Q: What does transition-state theory on r²SCAN+rVV10 give for the reaction [C4H9S]* + HfCp(OMe)3 → OMe* + [C4H9S]Hf(C5H5)(OMe)2 (HfCp(OMe)3 = (cyclopentadienyl)trimethoxohafnium) at a full inhibitor layer of butanethiol (bound by BuSH → C4H9S* + ½ H2; 5.7 per nm²) on bare Ru(0001) (1.57 nm² cell, gas at 10 Pa) (remark: not checked against measurements; from a constrained structure, not a true saddle; with estimated vibrations)?
A: The log10(A / s⁻¹) for the reaction from the adsorbed state at 250 °C is 8.4 and the base-10 logarithm of the unimolecular rate constant from the adsorbed state in s⁻¹ at 250 °C is -50.8.

Task: estimate the transition-state theory on r²SCAN+rVV10 result for the reaction O-H* + MoCl5 → O-MoCl4* + HCl at a full inhibitor layer of hexanethiol (bound by HexSH + OH* → C6H13S* + H2O; 4.5 per nm²) on amorphous Al₂O₃ film surface with an areal OH density of 7.2/nm² (cell footprint 1.11 nm², gas pressure set to 10 Pa) (remark: not checked against measurements; from a constrained structure, not a true saddle; one patch of a glass that a learned potential made; the slab has a lower form; with estimated vibrations).
Answer: log10(A / s⁻¹) for the reaction from the adsorbed state at 400 °C 10.3 and base-10 logarithm of the unimolecular rate constant from the adsorbed state in s⁻¹ at 400 °C -5.3

Q: What does transition-state theory on r²SCAN+rVV10 give for the reaction Hf(NMe2)4 → Hf(NMe2)3* + NMe2* (Hf(NMe2)4 = tetrakis(dimethylamido)hafnium) at a full inhibitor layer of (dimethylamino)trimethylsilane (bound by SiMe3(NMe2) → SiC5H14N* + ½ H2; 2.0 per nm²) on clean tungsten (110) surface (cell footprint 1.48 nm², gas pressure set to 10 Pa) (remark: not checked against measurements; an unconfirmed saddle; other bonds change too; the inhibitors move aside, over an unknown barrier; with estimated vibrations)?
A: The log10(A / s⁻¹) for the reaction from the adsorbed state at 250 °C is 8.2 and the base-10 logarithm of the unimolecular rate constant from the adsorbed state in s⁻¹ at 250 °C is -6.2.

Task: estimate the transition-state theory on r²SCAN+rVV10 result for the reaction Hf(NMe2)4 → Hf(NMe2)3* + NMe2* (Hf(NMe2)4 = tetrakis(dimethylamido)hafnium) at a full inhibitor layer of 1-octanethiol (bound by OctSH → C8H17S* + ½ H2; 6.1 per nm²), less one molecule per cell, on clean copper (111) surface (cell footprint 1.48 nm², gas pressure set to 10 Pa) (remark: not checked against measurements; a surface atom is drawn up, over an unknown barrier; from a constrained structure, not a true saddle; the inhibitors move aside, over an unknown barrier; with estimated vibrations).
Answer: log10(A / s⁻¹) for the reaction from the adsorbed state at 250 °C 9.9 and base-10 logarithm of the unimolecular rate constant from the adsorbed state in s⁻¹ at 250 °C -56.4